- In$_{4}$GaAsSb$_{4}$ in Imm2: DFT (PBEsol) bulk modulus B$_{0}$ 46 GPa
- TaNbSiGe in Pmm2: DFT (PBEsol) bulk modulus B$_{0}$ 180 GPa
- NbPdSi in Pnma: DFT (PBEsol) bulk modulus B$_{0}$ 214 GPa
- Ca2MgCdO4 in Cmmm: SG4 bulk modulus B$_{0}$ 126 GPa
- MgScHf in I4mm: PET-MAD-S 1.6 (machine-learned potential) bulk modulus B$_{0}$ 55 GPa
- Ga3AlN3P in P3m1: SevenNet-0 (machine-learned potential) bulk modulus B$_{0}$ 110 GPa
- TiNbAl$_{6}$ in P4/mmm: SevenNet-0 (machine-learned potential) bulk modulus B$_{0}$ 112 GPa
- TiRhAu in C2/c: PET-OMat-S (machine-learned potential) bulk modulus B$_{0}$ 172 GPa